We ran B2GP-PLYP-D3(BJ)//ωB97X-D3(BJ) on the gas-phase dissociative electron attachment e⁻ + GaCl(NMe2)2 → GaCl(NMe2)⁻ + NMe2 (remark: not checked against measurements) and found that its minimum energy thermochemically required for the reaction at 0 K is 0.86 eV.
When Zr on Si's site in α-quartz SiO2 in P3221 is calculated with DD-RSH-CAM, the zero-phonon line for electron capture in charge state +1 is 8.84 eV, the relaxation energy for electron capture in charge state +1 is 3.89 eV, the average vibrational quantum for electron capture by a centre of charge +1 is 55 meV, the classical nonradiative multiphonon (NMP) barrier for electron capture in charge state +1 is 1.57 eV, the emission maximum assuming radiative electron capture by a center of charge +1 is 4.94 eV and the luminescence band width at 300 K for capture of an electron by the defect with charge +1 is 1.23 eV.
We ran r2SCAN+rVV10 on wurtzite GaN co-doped with Ca (4.17% of cation sites) and Ti (4.17% of cation sites) (unstressed, disorder represented by a single Ga44Ca2Ti2N48 quasirandom cell) and found that its ρ is 5.858 g/cm3, its ω_eff,⊥ of the polar phonons (⊥ c) is 544 cm^-1 and its effective polar phonon frequency along the c axis is 518 cm^-1.
We ran B2GP-PLYP-D3(BJ)//ωB97X-D3(BJ) on the gas-phase dissociative electron attachment e⁻ + TaF4(NHtBu) → TaF3(NHtBu)⁻ + F (remark: not checked against measurements) and found that its minimum energy thermochemically required for the reaction at 0 K is 4.85 eV.
When the 180° domain wall on (010) in polar orthorhombic (Pca21) Hf0.125Zr0.875O2 (with the tetragonal pattern reversed and the polar layers in register, which is locally Pbca, one random arrangement of 168 sites) is calculated with r2SCAN on r2SCAN+rVV10 geometries (remark: not checked against measurements), the domain wall energy is -11 mJ/m² and the mean barrier for the wall to move one step, held flat (with oxygen crossing the cation plane) is 218 mJ/m².
We ran rev-vdW-DF2 on solid C6H18Ge2S (SMILES [CH3][Ge]([CH3])([CH3])[S][Ge]([CH3])([CH3])[CH3]) (molecular crystal, space group C2/c, 2 formula units per primitive cell, hypothetical packing copied from the Si analogue) (remark: this method missed its lab check on differences between like compounds; melting and decomposition are ignored; this functional's sublimation energies depend on the pseudopotentials) and found that its log10 vapour pressure (Pa) at -25 °C is -0.3, its log10 vapour pressure (Pa) at 25 °C is 2.4, its log10 vapour pressure (Pa) at 75 °C is 4.3 and its equilibrium sublimation temperature at p = 1 Torr is 293 K.
When an isolated pair of neutral Be and Te atoms (lowest electronic state found, classical scattering by the repulsive part of the potential, by centre-of-mass energy) is calculated with scalar-relativistic r2SCAN (remark: not checked against measurements), the diffusion cross-section Q⁽¹⁾ at E = 100 eV is 2.55 Å², the diffusion cross-section Q⁽¹⁾ at E = 300 eV is 1.38 Å², the diffusion cross-section Q⁽¹⁾ at E = 1000 eV is 0.613 Å² and the diffusion cross-section Q⁽¹⁾ at E = 3000 eV is 0.252 Å².
We ran rev-vdW-DF2 on a vacancy of B beside an adatom of H in free-standing monolayer h-BN (remark: a lower bound, as the guest's own compounds aren't counted; not checked against measurements) and found that its E_f (q = 0, B-rich, μ_H from H2 gas) is 7.33 eV and its E_f (q = 0, N-rich, μ_H from H2 gas) is 4.78 eV.
When the reaction Zr(C2H5)* + F* + Zn(C2H5)2(g) → Zr(C2H5)2* + ZnF(C2H5)(g) at a top Zr atom (originally bonded to 6 F) on β-ZrF4(-111) slab (1.80 nm^2 surface supercell) is calculated with rev-vdW-DF2//r2SCAN+rVV10 (remark: not checked against measurements), the reaction energy for uptake of the ligand is 1.61 eV.
When a Ga atom (neighbours O at 1.89, 1.90 and 1.91 Å; nearest metal Zn at 3.02 Å; 1.78 Å from the defect) with the most spin in its sphere at an O vacancy (charge +1; the missing O was bonded to 3 In and 1 Ga; nearest metals Ga at 1.8 Å, In at 2.4 Å, In at 2.4 Å, In at 2.5 Å and Ga at 3.6 Å) in amorphous oxide with a metal composition of In:Ga:Zn = 2:1:2 is calculated with r2SCAN (remark: a learned potential made the glass; this form is never the stable one in HSE06), the s contribution to the local spin moment in the PAW sphere is 0.118 electrons, the p-projected spin density integrated over the atomic PAW sphere is 0.112 electrons and the d-orbital spin population in the atom's PAW sphere is 0.002 electrons.
When the first transition state in the aqueous cleavage of the Si-Si bond of Si(OH)2F-SiH3 (a cluster model of silicon) by OH⁻ (3 further explicit waters, etchant at 1 mol/L, associative path; at this point: Si-O forms) is calculated with B3LYP-D4/C-PCM, the r(Si–Si_leaving) is 2.330 Å, the modulus of the imaginary frequency ωi is 102 cm^-1, the length of the forming Si–O bond is 2.475 Å and the ∠(forming bond, bond to LG) is 77 degrees.
We ran r2SCAN on the I2 stacking fault on (0001) in cadmium(II) sulfide (CdS) in No. 186 (biaxially compressed by 2% in the plane) and found that its expansion normal to the fault plane is 0.007 Å and its change in electron potential energy across the fault in the direction of the cation face is -0.050 eV.
When an extra Cu atom in ordinary-density amorphous SiO2 built by bond switching (q = 0, ensemble mean over amorphous models, lowest-energy site in each) is calculated with r2SCAN+rVV10 on r2SCAN geometries (remark: not checked against measurements; the glass is a bond-switching model), the insertion energy relative to bulk Cu is 3.54 eV and the solution energy referenced to the isolated Cu atom is -0.59 eV.
We ran r2SCAN on a vacant Ti site paired with Sn incorporated on the Ti sublattice (Va_Ti–Sn_Ti) in titanium mononitride (TiN) (in the energetically most favorable arrangement on its migration route) (remark: a rival form or path lies close; not checked against measurements) and found that its minimum principal component of the elastic dipole tensor (positive = expansive) is 5.3 eV, its second-largest principal component of the elastic dipole tensor (positive if the defect expands the lattice) is 5.9 eV and its largest principal value of the elastic dipole tensor (positive for lattice expansion) is 6.9 eV.
When a WSe2 multilayer with 4 layers in AbA BaB AbA BaB registry (stacking sequence read from the bottom up, capital letters denote anions) is calculated with rev-vdW-DF2 with spin-orbit coupling (remark: not checked against measurements), the valence-band maximum (VBM) at Γ vs. vacuum above the slab is -5.054 eV, the layer 1 contribution to the VBM (layers counted from the bottom) is 10 %, the layer 2 contribution to the VBM (layers counted from the bottom) is 40 %, the layer 3 contribution to the VBM (layers counted from the bottom) is 40 %, the layer 4 contribution to the VBM (layers counted from the bottom) is 10 % and the conduction band minimum at 0.53 of the way along Γ–K relative to the top vacuum level is -4.067 eV.
We ran r2SCAN on a Ga atom (bonded to 4 O; to 5 O without the defect; 2.40 Å from the defect) at an O vacancy (charge 0; the missing O was bonded to 3 Ga; nearest metals Ga at 1.6 Å, Ga at 1.7 Å, Ga at 2.4 Å, Ga at 2.8 Å and Ga at 3.2 Å) in amorphous oxide with a metal composition of In:Ga:Zn = 1:4:1 (remark: such values missed their lab check; a learned potential made the glass; the sign means little, as η is near 1) and found that its ⁷¹Ga quadrupole coupling C_Q (eQV_zz/h) is -19.7 MHz and its electric field gradient asymmetry parameter is 0.95.
When the gas-phase ion-pair formation e⁻ + Bi(vinyl)2 → Bi(vinyl)⁺ + C2H3⁻ + e⁻ is calculated with PBE0-D3(BJ)//ωB97X-D3(BJ) (remark: not checked against measurements), the minimum energy thermochemically required for the reaction at 0 K is 9.14 eV.
When halite-type Ga0.75Sc0.25N with boron replacing 8.33% of the host cations (unstressed, disorder represented by a single Ga32Sc12B4N48 quasirandom cell) is calculated with LDA (remark: not checked against measurements), the a lattice parameter is 4.307 Å.
We ran transition-state theory on rev-vdW-DF2//r2SCAN+rVV10 on the reaction aniline → NHPh* + H* (by N-H scission) on amorphous MoO3 with 4.1 OH per nm² (a model of molybdenum's native oxide) (1.46 nm² cell, gas at 10 Pa) (remark: this method missed its lab check on sticking probabilities; a spin crossing wasn't calculated; an electron probably moves on adsorption; its electronic state is in doubt; one patch of a glass that a learned potential made; the adsorbed molecule is an ion; the path was followed in a higher electronic state; with estimated vibrations) and found that its log10(k/s⁻¹) from the adsorbed state at 250 °C is 1.1.
When Cd on C's site in C in Fd-3m (charge +1, 3 unpaired electrons) is calculated with PBEsol (remark: its small supercell probably lowers the symmetry; from a small supercell, whose images affect the defect strongly), the shortest Cd–C distance around Cd (×4) is 1.92 Å and the longitudinal force constant ΦL(Cd–C) for the 4 C atoms nearest to Cd is 24.1 eV/Å².
We ran HSE06 on oxygen vacancy with 2 incorporated fluorine atoms near the interface of amorphous Al2O3 on amorphous InGaZnO4 (depth in a-InGaZnO4 = 6.4 Å, relative to interface 1) (remark: one site in one model; shallow levels aren't counted) and found that its lowest-formation-energy charge state across the whole amorphous InGaZnO4 band gap is 0.00 e.
We ran RPBE-D3//r2SCAN+rVV10 on SnCl4 adsorbed on H-terminated Si(100)-(2×1) with one H per dimer atom (coverage 0.85 per nm², reacted: split into SnCl3 (on Si) and Cl (on Si), 1 Sn-Cl bond opened) (remark: not checked against measurements; other products may be lower) and found that its energy change on reactive adsorption of the gas-phase molecule (negative if exothermic) is -1.11 eV.
When Fe incorporated on the Zn sublattice (Fe_Zn) in IGZO (ZnInGaO4) in No. 160 (ordered host, defect charge +2, spin moment 4 μB per defect, carrier scattering of phonons omitted, defect density 1E20/cm³, direction-averaged) is calculated with PBEsol (partly with r2SCAN force constants) + T-matrix and Boltzmann transport (remark: the same calculation in r2SCAN missed its lab check on dopants that give free carriers; leaves out scattering by the defect's spin or reorientation; the real, disordered material conducts heat much less well), the κ_lat at 300 K with the defects modeled as pure mass disorder is 23.1 W/(m K).
When the aqueous Ga(OH)F(H2O)-OGa(OH)2(H2O) + OH⁻ reaction (Ga–O cleavage, Ga2O3 cluster model) (3 extra explicit H2O, [etchant] = 1 M, hydrolysis pathway) is calculated with ωB97M-V/C-PCM//B3LYP-D4 (remark: this method missed its lab check; the change with temperature is unreliable; the metal has fewer neighbors than in many solids, so may react far more easily than its film; the metal may hold too few waters; ωB97M-V's barriers on metals are below measured ones; forms with a further bridge, which can be much lower, were left out), the log10(k_Eyring/s⁻¹) per bond at 80 °C with 1 mol/L etchant is 9.7.
When a Ga atom (neighbours O at 1.84, 1.89, 1.90 and 1.90 Å; nearest metal Ga at 3.18 Å; 4.49 Å from the defect) at an O vacancy (charge +1; the missing O was bonded to 4 Ga; nearest metals Ga at 1.8 Å, Ga at 2.2 Å, Ga at 2.2 Å, Ga at 2.3 Å and Ga at 3.4 Å) in am-Ga2O3 is calculated with LAK on r2SCAN geometries (remark: a learned potential made the glass; this form is never the stable one in HSE06), the s contribution to the local spin moment in the PAW sphere is 0.002 electrons, the p-projected spin density integrated over the atomic PAW sphere is 0.002 electrons and the d-orbital spin population in the atom's PAW sphere is 0.001 electrons.
We ran B3LYP-D4/C-PCM on the second intermediate in the aqueous cleavage of the Si-N bond of Si(NH2)2(OH)-NH2 (a cluster model of silicon nitride) by acid hydrolysis with H3O⁺ (3 further explicit waters, etchant at 1 mol/L, associative path; at this point: adduct) and found that its silicon–nitrogen separation along the bond to the leaving group is 1.950 Å.
When the gas-phase dissociation SiMe2(NEtMe) → SiMe2 + NEtMe is calculated with r2SCAN-D4//ωB97X-D3(BJ) (remark: not checked against measurements), the bond dissociation energy at 0 K is 2.94 eV.
When F on O's site in amorphous In-Ga-Zn oxide (In:Ga:Zn = 5:1:3) (at an O site originally bonded to Zn at 1.99 Å, In at 2.05 Å, In at 2.09 Å, Fermi level at the conduction band minimum, against ½F2 and ½O2) is calculated with r2SCAN (remark: a learned potential made the glass; not checked against measurements; one site in one model), the E_f (q = +1) is -1.89 eV.
We ran rev-vdW-DF2 on the surface reaction CH2NH_ads → CHNH_ads + H_ads on single-crystal Pt(111) (remark: this method missed its lab check) and found that its forward activation barrier from the adsorbed reactant is 0.72 eV and its transition-state energy relative to the gas-phase reactant is -0.85 eV.
When Au3 Cd1 in No. 221 is calculated with RPBE (remark: not checked against measurements), the product of bulk resistivity and electron mean free path, ρ₀λ, for constant mean free path is 9.09 ×10⁻¹⁶ Ω m².
When the extrinsic Frank partial in aluminium antimonide (AlSb) in No. 216 ((111) stacking fault bounded by 1/3⟨111⟩ partials running along ⟨110⟩, minimum-energy core found, arrayed dipoles with a core-to-core spacing of 23 Å) is calculated with r2SCAN (remark: not checked against measurements), the shortest Al-Sb bond length at the Sb core is 2.61 Å, the maximum Al–Sb bond length at the Sb core is 2.84 Å, the shortest Sb-Sb bond length at the Sb core is 2.82 Å and the longest Sb–Sb bond length in the Sb dislocation core is 2.90 Å.
We ran RPBE on rescaled PBEsol geometries on adsorbed atomic H on the (111) surface of Cu in Fm-3m (unreconstructed, with the A step (close-packed, with a square microfacet), on the vicinal (557) surface with terraces 12.4 Å wide, one H per 7.6 Å of step, with H in the terrace's middle, in an hcp hollow, bonded to 3 Cu of the terrace) (remark: not checked against measurements) and found that its energy relative to the most stable terrace site is 0.02 eV.